Calculations on HfZrO4 (100) (Pmmn) (slab thickness = 7.1 Å) with SevenNet-l3i5 (machine-learned potential) yield a surface energy of 0.89 J/m².
Calculations on Sr2N (11-20) (R-3m) (slab thickness = 9.5 Å) with DFT-LDA yield a density of states within about 0.2 eV of the Fermi level of 0.403 states/eV per atom.
With r2SCAN meta-GGA, we obtain for a neutral vacancy on the Al sublattice (V_{Al}) (site 2 of 2) in Al3Sn (I4/mmm) (in the aluminum-rich limit, using a cell of 32 atoms) a formation energy of -0.10 eV.
With CHGNet 0.3.0 (machine-learned potential), we obtain for CrF3 (R-3c) a volume of 12.6 Å³ per atom.
With PW91, we obtain for Pb at the Al position (Pb_{Al}) in LiAlS2 (R3m) (1/7 substitution) a net spin moment of the cell of 0.996 μB and a largest spin moment on one atom of 0.213 μB.
Calculations on Mn3Fe4 (R-3m) with DFT (PBEsol) yield a net magnetic moment of 1.59 μB per atom.
Calculations on Li3As (Pm-3m) with RPBE yield a density of states within about 0.2 eV of the Fermi level of 0.459 states/eV per atom.
Calculations on Hf3SiO8 (100) (Cmmm) (slab thickness = 9.9 Å) with DFT (PBEsol) yield an electron affinity of 4.58 eV.